neutral Pd atom interacting with a neutral Ag atom in vacuum, spin-polarized (unrestricted), lowest state found; scalar-relativistic r²SCAN; 2M_S at R = 1.5 Å: 1; 2M_S at R = 1.6 Å: 1; 2M_S at R = 1.8 Å: 1; 2M_S at R = 2 Å: 1; 2M_S at R = 2.2 Å: 1; 2M_S at R = 2.4 Å: 1
neutral Br atom interacting with a neutral Zr atom in vacuum, spin-polarized (unrestricted), lowest state found; scalar-relativistic MP2 (remark: less sure, as one determinant describes the pair poorly; unlike r2SCAN's); 2M_S at R = 2.2 Å: 3
neutral F atom interacting with a neutral Hg atom in vacuum, spin-polarized (unrestricted), lowest state found; scalar-relativistic r²SCAN; 2M_S at R = 2 Å: 1
neutral Re atom interacting with a neutral Bi atom in vacuum, spin-polarized (unrestricted), lowest state found; scalar-relativistic r²SCAN; 2M_S at R = 0.5 Å: 2; 2M_S at R = 0.6 Å: 0.00; 2M_S at R = 0.7 Å: 0.00; 2M_S at R = 0.8 Å: 0.00; 2M_S at R = 0.9 Å: 0.00; 2M_S at R = 1 Å: 0.00
neutral Sr atom interacting with a neutral Mo atom in vacuum, spin-polarized (unrestricted), lowest state found; scalar-relativistic r²SCAN (remark: the basis may hold a barely bound electron too tightly; spin-contaminated, so the true ground state's may differ); 2M_S at R = 0.35 Å: 0.00
neutral Te atom interacting with a neutral Hg atom in vacuum, spin-polarized (unrestricted), lowest state found; scalar-relativistic CCSD(T) (remark: unlike r2SCAN's); 2M_S at R = 2.6 Å: 0.00
an isolated pair of neutral Ar and Ge atoms, lowest electronic state found, spin-unrestricted; scalar-relativistic r²SCAN; 2M_S at R = 0.2 Å: 4; 2M_S at R = 0.25 Å: 2; 2M_S at R = 0.3 Å: 2; 2M_S at R = 0.35 Å: 0.00; 2M_S at R = 0.4 Å: 0.00; 2M_S at R = 0.45 Å: 2
neutral Mg atom interacting with a neutral K atom in vacuum, spin-polarized (unrestricted), lowest state found; scalar-relativistic MP2 (remark: unlike r2SCAN's); 2M_S at R = 0.6 Å: 1
neutral Au atom interacting with a neutral Hg atom in vacuum, spin-polarized (unrestricted), lowest state found; scalar-relativistic r²SCAN (remark: spin-contaminated, so the true ground state's may differ); 2M_S at R = 0.45 Å: 1; 2M_S at R = 1.2 Å: 1
neutral Al atom interacting with a neutral Sn atom in vacuum, spin-polarized (unrestricted), lowest state found; scalar-relativistic MP2 (remark: unlike r2SCAN's); 2M_S at R = 0.3 Å: 1
neutral Cr atom interacting with a neutral Ni atom in vacuum, spin-polarized (unrestricted), lowest state found; scalar-relativistic r²SCAN; 2M_S at R = 0.6 Å: 4; 2M_S at R = 0.7 Å: 4; 2M_S at R = 0.8 Å: 4; 2M_S at R = 0.9 Å: 4; 2M_S at R = 1 Å: 2; 2M_S at R = 1.1 Å: 2
neutral Ca atom interacting with a neutral Pb atom in vacuum, spin-polarized (unrestricted), lowest state found; scalar-relativistic Hartree-Fock (remark: unlike r2SCAN's); 2M_S at R = 0.6 Å: 4; 2M_S at R = 1.5 Å: 2; 2M_S at R = 1.6 Å: 2; 2M_S at R = 1.8 Å: 2
neutral Y atom interacting with a neutral Hg atom in vacuum, spin-polarized (unrestricted), lowest state found; scalar-relativistic r²SCAN; 2M_S at R = 0.35 Å: 1; 2M_S at R = 0.4 Å: 3; 2M_S at R = 0.45 Å: 5; 2M_S at R = 0.5 Å: 5; 2M_S at R = 0.6 Å: 5; 2M_S at R = 0.7 Å: 3
neutral V atom interacting with a neutral Ga atom in vacuum, spin-polarized (unrestricted), lowest state found; scalar-relativistic LDA (remark: unlike r2SCAN's); 2M_S at R = 0.25 Å: 0.00; 2M_S at R = 1.6 Å: 2
neutral Cr atom interacting with a neutral Y atom in vacuum, spin-polarized (unrestricted), lowest state found; scalar-relativistic LDA (remark: unlike r2SCAN's); 2M_S at R = 0.3 Å: 1
neutral I atom interacting with a neutral Ir atom in vacuum, spin-polarized (unrestricted), lowest state found; scalar-relativistic PBE0 (remark: unlike r2SCAN's); 2M_S at R = 0.4 Å: 0.00
neutral Al atom interacting with a neutral Cr atom in vacuum, spin-polarized (unrestricted), lowest state found; scalar-relativistic MP2 (remark: less sure, as one determinant describes the pair poorly; unlike r2SCAN's); 2M_S at R = 0.9 Å: 1; 2M_S at R = 1.4 Å: 1
neutral He atom interacting with a neutral Y atom in vacuum, spin-polarized (unrestricted), lowest state found; scalar-relativistic r²SCAN (remark: spin-contaminated, so the true ground state's may differ); 2M_S at R = 3 Å: 1; 2M_S at R = 3.25 Å: 1; 2M_S at R = 3.5 Å: 1
neutral Cl atom interacting with a neutral K atom in vacuum, spin-polarized (unrestricted), lowest state found; scalar-relativistic MP2 (remark: unlike r2SCAN's); 2M_S at R = 0.7 Å: 2; 2M_S at R = 1 Å: 0.00
neutral Be atom interacting with a neutral Hf atom in vacuum, spin-polarized (unrestricted), lowest state found; scalar-relativistic r²SCAN; 2M_S at R = 0.15 Å: 4; 2M_S at R = 0.2 Å: 4; 2M_S at R = 0.25 Å: 4; 2M_S at R = 0.3 Å: 2; 2M_S at R = 0.35 Å: 0.00; 2M_S at R = 0.4 Å: 0.00
neutral Li atom interacting with a neutral Cr atom in vacuum, spin-polarized (unrestricted), lowest state found; scalar-relativistic ωB97M-V (remark: unlike r2SCAN's); 2M_S at R = 0.2 Å: 1; 2M_S at R = 0.25 Å: 1; 2M_S at R = 1.2 Å: 3
an isolated pair of neutral He and Ca atoms, lowest electronic state found, spin-unrestricted; scalar-relativistic r²SCAN; 2M_S at R = 0.05 Å: 4; 2M_S at R = 0.07 Å: 4; 2M_S at R = 0.1 Å: 4; 2M_S at R = 0.125 Å: 4; 2M_S at R = 0.15 Å: 2; 2M_S at R = 0.2 Å: 2
an isolated pair of neutral H and Se atoms, lowest electronic state found, spin-unrestricted; scalar-relativistic r²SCAN; 2M_S at R = 0.25 Å: 1; 2M_S at R = 0.3 Å: 1; 2M_S at R = 0.35 Å: 1; 2M_S at R = 0.4 Å: 1; 2M_S at R = 0.45 Å: 1; 2M_S at R = 0.5 Å: 1
neutral N atom interacting with a neutral Mg atom in vacuum, spin-polarized (unrestricted), lowest state found; scalar-relativistic r²SCAN (remark: spin-contaminated, so the true ground state's may differ); 2M_S at R = 1.4 Å: 1; 2M_S at R = 1.5 Å: 1; 2M_S at R = 1.6 Å: 1; 2M_S at R = 1.8 Å: 1
neutral Nb atom interacting with a neutral Lu atom in vacuum, spin-polarized (unrestricted), lowest state found; scalar-relativistic MP2 (remark: unlike r2SCAN's); 2M_S at R = 1.4 Å: 2; 2M_S at R = 1.5 Å: 2; 2M_S at R = 1.6 Å: 2
an isolated pair of neutral Sb and Hf atoms, lowest electronic state found, spin-unrestricted; scalar-relativistic Hartree-Fock (remark: unlike r2SCAN's); 2M_S at R = 0.4 Å: 3; 2M_S at R = 1.5 Å: 3
an isolated pair of neutral C and Co atoms, lowest electronic state found, spin-unrestricted; scalar-relativistic r²SCAN; 2M_S at R = 0.35 Å: 3; 2M_S at R = 0.4 Å: 3; 2M_S at R = 0.45 Å: 3; 2M_S at R = 0.5 Å: 3; 2M_S at R = 0.6 Å: 1; 2M_S at R = 0.7 Å: 1
neutral As atom interacting with a neutral Kr atom in vacuum, spin-polarized (unrestricted), lowest state found; scalar-relativistic r²SCAN; 2M_S at R = 0.7 Å: 1; 2M_S at R = 0.8 Å: 1; 2M_S at R = 0.9 Å: 1; 2M_S at R = 1 Å: 1; 2M_S at R = 1.1 Å: 1; 2M_S at R = 1.2 Å: 1
an isolated pair of neutral Ti and Br atoms, lowest electronic state found, spin-unrestricted; scalar-relativistic PBE0 (remark: unlike r2SCAN's); 2M_S at R = 1.2 Å: 3
neutral He atom interacting with a neutral Ga atom in vacuum, spin-polarized (unrestricted), lowest state found; scalar-relativistic r²SCAN; 2M_S at R = 2.2 Å: 1; 2M_S at R = 2.4 Å: 1; 2M_S at R = 2.6 Å: 1; 2M_S at R = 2.8 Å: 1
neutral Ar atom interacting with a neutral Co atom in vacuum, spin-polarized (unrestricted), lowest state found; scalar-relativistic r²SCAN; 2M_S at R = 1.1 Å: 1; 2M_S at R = 1.2 Å: 1; 2M_S at R = 1.3 Å: 1; 2M_S at R = 1.4 Å: 1; 2M_S at R = 1.5 Å: 1; 2M_S at R = 1.6 Å: 1
neutral Cd atom interacting with a neutral Te atom in vacuum, spin-polarized (unrestricted), lowest state found; scalar-relativistic MP2 (remark: less sure, as one determinant describes the pair poorly; unlike r2SCAN's); 2M_S at R = 0.9 Å: 2